Simulation summary

According to DFT (PBEsol), the (110) surface of Zr2CrZn [P4/mmm] (9.2 Å film) has a density of states within about 0.2 eV of the Fermi level of 1.013 states/eV per atom, a spin polarisation near the Fermi level of -25.98 % and a largest spin moment on one atom of 2.190 μB.

According to HISS+SOC, a (100)-oriented AuLaPtSi2 surface [P4/nmm] (thickness t = 10.8 Å) has a work function of 4.24 eV.

According to DFT (r2SCAN), BrCl3Fr [P1] has a lattice constant a of 5.596 Å, a lattice constant b of 7.405 Å and a lattice constant c of 9.540 Å.

According to DFT (r2SCAN), a (110)-oriented CuO4Y2 surface [Cmce] (thickness t = 9.8 Å) has a surface energy of 1.65 J/m².

At the optB88-vdW level, Bi substituting for Sb in Sc4SbTe3 [Cmmm] (1 in 4) (remark: doubtful: it includes the strain energy of another functional's geometry) shows a substitution energy of 0.67 eV.

According to PET-OMat-S (machine-learned potential), Al4FeIr2 [P4/mmm] has an energy of formation of -0.67 eV per atom.

According to DFT (r2SCAN), the (100) surface of Ba2RhPdGa [P4/nmm] (8.9 Å film) has a surface energy of 0.72 J/m².

At the hybrid DFT (HSE06) level, a neutral Sn vacancy in ScSnZn [Pnma] (24-atom supercell) shows a density of states within about 0.4 eV of the Fermi level of 0.413 states/eV per atom.

At the GAM level, a (110)-oriented O4SnV surface [I4_1md] (thickness t = 9.2 Å) shows a work function of 5.39 eV.

According to DFT (r2SCAN), a neutral Te vacancy (next to 1 Hg and 3 Mg) in Cd2HgMgTe4 [P3m1] (32-atom host supercell, chemical potentials taken from the elemental phases) has a defect formation energy of 2.33 eV.

According to DFT (PBEsol), Sr replacing Ba (6-fold site) in As4Ba3Mg2 [C2/m] (1/12 substitution) has a substitution energy of 0.01 eV.

According to MS-B86bl, CrO5PZn [P-1] has a computed widest gap near the Fermi level of 1.992 eV and a computed gap between filled and empty levels of 1.992 eV.

According to HISS, a (110)-oriented Li8Pb3 surface [C2/m] (thickness t = 4.0 Å) has a computed band gap of 0.00 eV.

At the DFT (LDA) level, neutral O at an interstitial site in Ca2InZn2 [P4/mbm] (30-atom host supercell, chemical potentials taken from the elemental phases) (remark: doubtful: it includes the strain energy of another functional's geometry) shows a defect formation energy of -3.88 eV.

According to optPBE-vdW, Ag2BiPd5 [C2/m] has a density of states within about 0.4 eV of the Fermi level of 0.438 states/eV per atom.

At the r2SCAN+SOC level, a (001)-oriented N5Nb3Ti2 surface [C2/m] (thickness t = 9.7 Å) shows a work function of 3.14 eV.

At the DFT (r2SCAN) level, neutral antisite Sb on the As sublattice (site 1 of 2) in Al4As3In4Sb5 [Cm] (32-atom host supercell, chemical potentials taken from the elemental phases) shows a defect formation energy of 0.51 eV.

According to HSE06+D3, a freestanding sheet of MgMn2O8 [P-3m1] (thickness 1 layer) has a computed smallest direct gap of 3.156 eV and a hole mass (harmonic mean over directions) of 1.821 m_e.

According to hybrid DFT (HSE06), a (100) surface slab of AgAlZr (roughly 11 Å in thickness, outermost Ag sites occupied by Cu) has a work function of 3.75 eV.

At the hybrid DFT (HSE06) level, a (100)-oriented BaPdSn3 surface [I4mm] (thickness t = 7.3 Å) (remark: doubtful: it includes the strain energy of another functional's geometry) shows a surface energy of 0.65 J/m².

At the hybrid DFT (HSE06) level, a (101)-oriented AlIn4Ti5 surface [P4/mmm] (thickness t = 5.8 Å) shows a density of states within about 0.2 eV of the Fermi level of 0.589 states/eV per atom.

According to rev-vdW-DF2, Sb3Se2S [P1] has an energy of formation of -0.16 eV per atom.

At the DFT (PBEsol) level, neutral F at an interstitial site in Cd6SSe2Te3 [C222] (24-atom host supercell, chemical potentials taken from the elemental phases) shows a defect formation energy of -2.06 eV.

According to DFT (PBEsol), a neutral O vacancy (site 3 of 3) in Sr3Mn2O7 [I4/mmm] (48-atom cell, from the pure elements) (remark: not the ground state) has a defect formation energy of 2.37 eV.